{"compound": "Fe3NbV2(PO4)6", "space_group": "#146", "method": "HSE06 hybrid DFT", "largest unsigned sphere-projected magnetic moment among iron sites [μB]": 4.05, "largest unsigned sphere-projected magnetic moment among vanadium sites [μB]": 2.27}
{"compound": "LaNiIn", "space_group": "P-62m", "method": "r2SCAN meta-GGA", "incompressibility [GPa]": 77}